DFT results

| Formula | System | Method | Remark | Result |
|---|---|---|---|---|
| amorphous HfO2 with 6.7×10¹⁴ OH/cm² | reaction O-H* + HfCp(OMe)3 → O-Hf(C5H5)(OMe)2* + MeOH (HfCp(OMe)3 = (cyclopentadienyl)trimethoxohafnium) at a full inhibitor layer of butanethiol (bound by BuSH + OH* → C4H9S* + H2O; 3.3 per nm²), A = 1.19 nm², P = 10 Pa | transition-state theory on r2SCAN+rVV10 | not checked against measurements; a surface atom is drawn up, over an unknown barrier; an unconfirmed saddle; one patch of a glass that a learned potential made; with estimated vibrations | lg(r_net / s⁻¹) per site, competing pathways excluded, T = 150 °C -11.5; lg(r_net / s⁻¹) per site, competing pathways excluded, T = 250 °C -10.1; lg(r_net / s⁻¹) per site, competing pathways excluded, T = 350 °C -9.5 |
| methylated a-SiO2 representing SiOCH, with surface densities of 2.8 nm⁻² for Si-CH3 and 1.4 nm⁻² for OH | reaction OH* + Si(nBu)(OH)3 → C4H11O3Si* + H2O (Si(nBu)(OH)3 = butyltrihydroxysilane), A = 1.45 nm², P = 10 Pa | transition-state theory on HSE06-D3(BJ)//r2SCAN+rVV10 | r2SCAN+rVV10 missed its lab check on sticking probabilities; one patch of a glass that a learned potential made; the slab may have a lower form | lg(r_net / s⁻¹) per site, competing pathways excluded, T = 150 °C -7.6; lg(r_net / s⁻¹) per site, competing pathways excluded, T = 250 °C -6.9; lg(r_net / s⁻¹) per site, competing pathways excluded, T = 350 °C -6.4; lg(r_net / s⁻¹) per site, competing pathways excluded, T = 450 °C -6.0 |
| clean TiN(100) | reaction C6H18NSi2* → CH3* + C5H15NSi2* at a full inhibitor layer of hexamethyldisilazane (bound by SiMe3(NHSiMe3) → Si2C6H18N* + ½ H2; 1.7 per nm²), surface cell area 1.78 nm² | transition-state theory on r2SCAN+rVV10 | this method missed its lab check on layers' densities and losses; an unconfirmed saddle; faster ways of decomposing weren't searched; the product can fall back, so it assumes a further step that takes 1 s; the products may lie far above their lowest places; the saddle may be that of another motion; with estimated vibrations | lg(r_net / s⁻¹) per site, competing pathways excluded, T = 150 °C -9.7; lg(r_net / s⁻¹) per site, competing pathways excluded, T = 250 °C -7.8; lg(r_net / s⁻¹) per site, competing pathways excluded, T = 350 °C -6.6; lg(r_net / s⁻¹) per site, competing pathways excluded, T = 450 °C -5.7 |
| clean (111) facet of Cu | reaction HfCp(NMe2)3 → C11H22HfN3* + H* (by C-H scission; HfCp(NMe2)3 = (cyclopentadienyl)tris(dimethylamido)hafnium) at a full inhibitor layer of (dimethylamino)dimethyl(octyl)silane (bound by SiMe2(nOct)(NMe2) → SiC12H28N* + ½ H2; 1.3 per nm²), less one molecule per cell,, A = 1.48 nm², P = 10 Pa | transition-state theory on r2SCAN+rVV10 | not checked against measurements; assumes that the H is carried off; with estimated vibrations | lg(r_net / s⁻¹) per site, competing pathways excluded, T = 150 °C 4.1; lg(r_net / s⁻¹) per site, competing pathways excluded, T = 250 °C 4.0; lg(r_net / s⁻¹) per site, competing pathways excluded, T = 350 °C 3.7 |
| bare Ru(0001) | reaction TiBr4 → TiBr3* + Br* at a full inhibitor layer of aniline (bound by aniline → C6H6N* + ½ H2; 1.9 per nm²), less one molecule per cell,, 1.57 nm² cell, gas at 10 Pa | transition-state theory on optB88-vdW//r2SCAN+rVV10 | not checked against measurements; from a constrained structure, not a true saddle; other bonds change too; with estimated vibrations | lg(r_net / s⁻¹) per site, competing pathways excluded, T = 250 °C 4.1; lg(r_net / s⁻¹) per site, competing pathways excluded, T = 400 °C 4.0; lg(r_net / s⁻¹) per site, competing pathways excluded, T = 550 °C 4.0 |